Calculated properties

We ran MS-B86bl on Sb_Al^{×} (next to 1 As and 3 Sb) in Ga3Al3AsSb5 [Pm] (24-atom cell, chemical potentials of the pure elements) (remark: doubtful: it includes the strain energy of another functional's geometry) and found that its formation energy is 2.12 eV.

When V_Ag^{×} in RhAg2In [P4/mmm] (32-atom cell, chemical potentials of the pure elements) is calculated with vdW-DF (remark: doubtful: it includes the strain energy of another functional's geometry), the formation energy is 0.09 eV.